First-principles data

[BEEF-vdW] C3MoTa3W2 (space group P3m1): mean density of states in a window of roughly ±0.2 eV centred on EF = 0.336 states/eV per atom
[BEEF-vdW] Ge2RuTi2 (space group P4/mbm): mean density of states in a window of roughly ±0.2 eV centred on EF = 0.696 states/eV per atom
[DFT (LDA)] FeMn4Ni4Pt (space group P4/m): mean density of states in a window of roughly ±0.2 eV centred on EF = 1.028 states/eV per atom, near-EF spin polarization = -33.42 %, largest on-site spin moment = 3.191 μ_B, magnetocrystalline anisotropy per atom (positive favours an easy axis over an easy plane) = -0.267 meV atom⁻¹, magnetocrystalline anisotropy energy density (positive for an easy axis) = -3.687 MJ/m³, orbital magnetic moment μL of the most magnetic species = 0.019 μ_B
[rVV10] Cr2S6Ti (space group C2/m), under uniaxial strain of -1.5% in the [010] direction: mean density of states in a window of roughly ±0.2 eV centred on EF = 0.467 states/eV per atom, near-EF spin polarization = 68.91 %, largest on-site spin moment = 2.248 μ_B, ΔE vs. the undeformed cell = 1.431 meV atom⁻¹, axial stress under uniaxial loading (tensile positive) = -1.612 GPa
[DFT-r2SCAN] B2Ce2PdRh5 (space group I4/mmm): mean density of states in a window of roughly ±0.2 eV centred on EF = 1.918 states/eV per atom, near-EF spin polarization = 92.44 %, largest on-site spin moment = 0.484 μ_B
[DFT-r2SCAN] Mo8NbTa (space group P4/m), (100) plane strained biaxially by -1%: mean density of states in a window of roughly ±0.2 eV centred on EF = 0.464 states/eV per atom, ΔE vs. the undeformed cell = 4.350 meV atom⁻¹, average in-plane stress (σxx + σyy)/2 (tensile > 0) = -4.463 GPa
[HSEsol] LiO2 (lithium superoxide) (space group Pnnm): mean density of states in a window of roughly ±0.2 eV centred on EF = 0.113 states/eV per atom
[BLYP] Y3FeSn (space group Pm-3m): mean density of states in a window of roughly ±0.2 eV centred on EF = 0.793 states/eV per atom